Computed values

BEEF-vdW on rescaled rev-vdW-DF2 geometries predicts that an adatom of sulfur on the NiSi(111) surface terminated by a mixed nickel–silicon layer (axes b < a < c, 1.3 S atoms/nm², most stable site) (remark: the same calculation in rev-vdW-DF2 missed its lab check on pure metals) has an adsorption energy of S relative to H2S(g) − H2(g) (negative = exothermic) of -1.23 eV.
r2SCAN+rVV10 on rescaled rev-vdW-DF2 geometries predicts that atomic N on the Si-terminated tetragonal MoSi2(112) surface (1.2 N atoms/nm², most stable site) (remark: the same calculation in rev-vdW-DF2 missed its lab check on pure metals) has an E_ads(N) vs. NH3(g) − 3/2 H2(g) (exothermic if < 0) of -0.03 eV.
RPBE-D3//r2SCAN+rVV10 predicts that AlMe3 adsorbed on fluorinated monoclinic HfO2(-111), with 18.3 F per nm² (coverage 0.76 per nm², intact) (remark: not checked against measurements; partly dissociated, with a bond stretched by over 18%; the surface is metastable, as it has a lower form; at best metastable, as a reacted form is lower in r2SCAN+rVV10; a bond of the surface opens) has an E_ads (vs. ½ Al2Me6) of 0.01 eV.
r2SCAN+rVV10 predicts that AlCl3 on bare tetragonal rutile TiO2(110) (coverage 0.87 per nm², intact) (remark: not checked against measurements; depends on the slab's thickness) has an E_ads (vs. ½ Al2Cl6) of -1.89 eV.
rev-vdW-DF2//r2SCAN+rVV10 predicts that AlMe2Cl adsorbed on fluorinated α-Al2O3(0001), with 15.3 bridging F per nm² (coverage 0.73 per nm², intact) (remark: not checked against measurements) has an E_ads (vs. ½ [AlMe2Cl]2) of 0.29 eV.
RPBE//r2SCAN+rVV10 predicts that the reaction GaCl(g) → GaCl* (adsorption of a growth species) on clean AlN(000-1) 2x2, Al adatom model (1.00 nm² cell) (remark: not checked against measurements; a bond of the slab itself opens) has an Ead (< 0 for a bound adsorbate) of -0.68 eV.
HSE06-D3(BJ)//r2SCAN+rVV10 gives the reaction InCH3(g) → InCH3* (adsorption of a growth species) on clean GaN(000-1) 2x2, Ga adatom model (1.05 nm² cell) (remark: not checked against measurements; a bond of the slab itself opens) an Ead (< 0 for a bound adsorbate) of -3.10 eV.
rev-vdW-DF2 on r2SCAN+rVV10 geometries predicts that one H2 molecule on free-standing pristine graphene (remark: r2SCAN+rVV10 missed its lab check on the few such cases measured) has an adsorption energy E_ads in the physisorbed state (negative when bound) of -0.057 eV.
ωB97M-V//r2SCAN+rVV10 gives BH3 on α-cristobalite SiO2(101) with 4.9 single silanols per nm² (coverage 0.61 per nm², intact) (remark: the same calculation in r2SCAN+rVV10 missed its lab check) an E_ads (vs. ½ B2H6) of 0.12 eV.
RPBE-D3//r2SCAN+rVV10 predicts that AlMe2Cl adsorbed on Si(111), with one OH on each top Si atom (coverage 0.87 per nm², intact) (remark: not checked against measurements; an idealized termination) has an E_ads (vs. ½ [AlMe2Cl]2) of -0.67 eV.
BEEF-vdW on rescaled rev-vdW-DF2 geometries predicts that Si(ads) on the Rh (100) facet (1.7 Si atoms/nm², most stable site) (remark: the same calculation in rev-vdW-DF2 missed its lab check on pure metals) has an adsorption energy (Si taken from solid Si, negative if exothermic) of -1.80 eV.
HSE06-D3(BJ) on r2SCAN+rVV10 geometries gives one HF molecule on free-standing monolayer 1H-MoS2 with one S vacancy in the upper face (remark: r2SCAN+rVV10 missed its lab check on the few such cases measured) an adsorption energy (in its physisorption well on the upper side, negative if bound) of -0.227 eV.
r2SCAN+rVV10 in VASP gives AlMe3 adsorbed on amorphous Si3N4 with 4.3 F and 4.3 NH per nm² (coverage 0.86 per nm², intact) (remark: not checked against measurements; one small patch, and a learned potential made the glass; the surface is metastable, as it has a lower form) an E_ads (vs. ½ Al2Me6) of -0.52 eV.
RPBE on rescaled rev-vdW-DF2 geometries gives atomic H on the Al-terminated RuAl(100) surface (1.4 H atoms/nm², most stable site) (remark: the same calculation in rev-vdW-DF2 missed its lab check on pure metals) a hydrogen adsorption energy E_ads referenced to gas-phase 1/2 H2 (negative values are exothermic) of -0.16 eV.
rev-vdW-DF2//r2SCAN+rVV10 predicts that AlMe2Cl adsorbed on bare β-Ga2O3(010) (coverage 0.73 per nm², intact) (remark: not checked against measurements; the surface is metastable, as it has a lower form; at best metastable, as a reacted form is lower in r2SCAN+rVV10) has an E_ads (vs. ½ [AlMe2Cl]2) of -1.98 eV.
rev-vdW-DF2//r2SCAN+rVV10 gives the reaction GaCH3(g) → GaCH3* (adsorption of a growth species) on clean AlAs(110) (1.36 nm² cell) (remark: not checked against measurements) an Ead (< 0 for a bound adsorbate) of -1.67 eV.
HSE06-D3(BJ) on r2SCAN+rVV10 geometries predicts that one He atom on free-standing monolayer 1H-WSe2 with two Se vacancies, one in each face and as close as they can be (remark: r2SCAN+rVV10 missed its lab check on the few such cases measured) has an adsorption energy E_ads in the physisorbed state (negative when bound) of -0.028 eV.
rev-vdW-DF2 predicts that the AlCl3 adsorption complex on clean Cu(110) (coverage 0.93 per nm², intact) (remark: the same calculation in r2SCAN+rVV10 missed its lab check) has an E_ads (vs. ½ Al2Cl6) of -1.39 eV.
ωB97M-V//r2SCAN+rVV10 gives AlCl3 adsorbed at the bare (110) facet of InAs (coverage 0.64 per nm², intact) (remark: the same calculation in r2SCAN+rVV10 missed its lab check) an E_ads (vs. ½ Al2Cl6) of -1.49 eV.
RPBE-D3(0) on r2SCAN+rVV10 geometries gives one Ne atom on free-standing graphene with a ten-atom hole (two fused rings) whose 8 rim atoms each carry one H (remark: r2SCAN+rVV10 missed its lab check on the few such cases measured) an adsorption energy E_ads in the physisorbed state (negative when bound) of -0.058 eV.
vdW-DF2 gives AlMe3 adsorbed on bare CoSi2(111), ending in a Si-Co-Si trilayer (coverage 0.91 per nm², intact) (remark: not checked against measurements; at best metastable, as a reacted form is lower in r2SCAN+rVV10) an E_ads (vs. ½ Al2Me6) of 0.31 eV.
BEEF-vdW on rescaled rev-vdW-DF2 geometries predicts that N(ads) on the Pt (111) facet (2.1 N atoms/nm², most stable site) (remark: the same calculation in rev-vdW-DF2 missed its lab check on pure metals) has an E_ads(N) vs. NH3(g) − 3/2 H2(g) (exothermic if < 0) of 1.17 eV.
BEEF-vdW on rescaled rev-vdW-DF2 geometries gives atomic H on the stepped Ru(10-15) surface (1.0 H atoms/nm², most stable site) (remark: the same calculation in rev-vdW-DF2 missed its lab check on pure metals) a hydrogen adsorption energy E_ads referenced to gas-phase 1/2 H2 (negative values are exothermic) of -0.48 eV.
rev-vdW-DF2 predicts that (CH3)2AlCl adsorbed on unterminated Nb(110) (coverage 0.81 per nm², intact) (remark: the same calculation in r2SCAN+rVV10 missed its lab check; at best metastable, as a reacted form is lower in r2SCAN+rVV10) has an E_ads (vs. ½ [AlMe2Cl]2) of -1.31 eV.
HSE06-D3//r2SCAN+rVV10 gives AlMe2Cl adsorbed on bare amorphous InGaZnO4 (coverage 0.86 per nm², intact) (remark: not checked against measurements; one small patch, and a learned potential made the glass; at best metastable, as a reacted form is lower in r2SCAN+rVV10) an E_ads (vs. ½ [AlMe2Cl]2) of -2.37 eV.
HSE06-D3(BJ) on r2SCAN+rVV10 geometries predicts that a single argon atom on a pristine suspended single-layer 1H-WS2 membrane (remark: r2SCAN+rVV10 missed its lab check on the few such cases measured) has an adsorption energy E_ads in the physisorbed state (negative when bound) of -0.127 eV.
RPBE-D3//r2SCAN+rVV10 gives AlMe2Cl adsorbed on hydroxylated monoclinic ZrO2(-111), with 4.5 bridging OH per nm² (coverage 0.75 per nm², intact) (remark: not checked against measurements; partly dissociated, with a bond stretched by over 18%; a bond of the surface opens) an E_ads (vs. ½ [AlMe2Cl]2) of -1.69 eV.
vdW-DF2 gives AlCl3/β-Mo2N(001) (clean surface) (coverage 0.69 per nm², intact) (remark: the same calculation in r2SCAN+rVV10 missed its lab check; the surface is metastable, as it has a lower form) an E_ads (vs. ½ Al2Cl6) of -1.63 eV.
BEEF-vdW on rescaled rev-vdW-DF2 geometries predicts that N(ads) on the Ir (111) facet (1.7 N atoms/nm², most stable site) (remark: the same calculation in rev-vdW-DF2 missed its lab check on pure metals) has an E_ads(N) vs. NH3(g) − 3/2 H2(g) (exothermic if < 0) of 0.73 eV.
ωB97M-V//r2SCAN+rVV10 predicts that AlMe3 adsorbed on bare 4H-SiC(11-20) (coverage 0.93 per nm², intact) (remark: the same calculation in r2SCAN+rVV10 missed its lab check) has an E_ads (vs. ½ Al2Me6) of -2.83 eV.
r2SCAN+rVV10 gives an individual Ar atom on an unsupported graphene layer without defects (remark: r2SCAN+rVV10 missed its lab check on the few such cases measured) an adsorption energy E_ads in the physisorbed state (negative when bound) of -0.102 eV.
rev-vdW-DF2//r2SCAN+rVV10 gives the reaction GaCH3(g) → GaCH3* (adsorption of a growth species) on clean (111)B surface of GaAs with 2×2 reconstruction (1.66 nm² cell) (remark: not checked against measurements; a bond of the slab itself opens) an Ead (< 0 for a bound adsorbate) of -1.63 eV.